First-principles data

We ran HSE06 hybrid DFT on a Sn atom occupying a Mg lattice site (Sn_Mg) (8-fold site) in GaAg3Mg4 (P4/mmm, no. 123) (substituted fraction x = 1/16) (remark: doubtful) and found that its average DOS within approximately ±0.4 eV of the Fermi level is 0.286 states/eV per atom.

We ran r2SCAN meta-GGA on a neutral Ti vacancy (V_Ti) in WTi2 (P-3m1, no. 164) (supercell size: 27 atoms) and found that its average DOS within approximately ±0.4 eV of the Fermi level is 1.287 states/eV per atom.

We ran DFT (PBEsol) on a neutral Ga vacancy (V_Ga) (8-fold site) in Ga5Co2Sr (Immm, no. 71) (supercell size: 32 atoms) and found that its average DOS within approximately ±0.4 eV of the Fermi level is 0.648 states/eV per atom.

When Sn substituting for Mg (next to 3 Mg, 3 Pd and 1 Zn) in Mg6Pd2Zn (P-3m1) (1 in 24) is calculated with HSE06 hybrid DFT, the average DOS within approximately ±0.4 eV of the Fermi level is 0.258 states/eV per atom.